formula & space group & system & functional & remark & isotropic hyperfine parameter a(⁶⁹Ga) [MHz] & Ga-69 dipolar hyperfine constant A_dip (A∥ = A_iso + 2A_dip) [MHz] \\
\hline
wurtzite gallium nitride & P63mc, no. 186 & As-F pair (As_N–F_N), charge +1, spin 1/2, about C1 symmetry, nucleus: Ga with 4 N at 1.93 to 1.95 Å, 5.1 Å from the atom with the most spin & DD-PBE0 on HSE06 geometries & this charge is never the stable one; the isotropic part lacks core polarization & 47.6 & 3.17 \\